DFT results

Pm-3m BaSnO3(100) on I-42d MgGeP2(001)
functional: r2SCAN+rVV10
shortest nearest-neighbour distance across the interface: 1.69 Å

Fm-3m AcH2(111) on P-3m1 MgBr2(0001)
functional: r2SCAN+rVV10
shortest nearest-neighbour distance across the interface: 2.99 Å
interface dipole Δ: -0.0405 eV

film of rhombohedral Y2C(10-14) on cubic CaS(100)
functional: r2SCAN+rVV10
shortest nearest-neighbour distance across the interface: 2.81 Å
interface dipole Δ: 0.783 eV

film of hexagonal TaSi2(10-10) on zircon-type CaCrO4(100)
functional: r2SCAN+rVV10
shortest nearest-neighbour distance across the interface: 1.68 Å
interface dipole Δ: -1.48 eV

film of monoclinic Ni3Sn4(100) on hexagonal BeO(10-10)
functional: r2SCAN+rVV10
shortest nearest-neighbour distance across the interface: 1.93 Å
interface dipole Δ: 0.718 eV

P63/mmc MnAs(10-10) on Fm-3m MgO(100)
functional: r2SCAN+rVV10
shortest nearest-neighbour distance across the interface: 2.92 Å
interface dipole Δ: 0.425 eV

film of cubic Fe(110) on trigonal GeO2(10-11)
functional: r2SCAN+rVV10
shortest nearest-neighbour distance across the interface: 2.00 Å

Pm-3m VRh3(100) on Fm-3m CaO(100)
functional: r2SCAN+rVV10
shortest nearest-neighbour distance across the interface: 2.01 Å
interface dipole Δ: 3.52 eV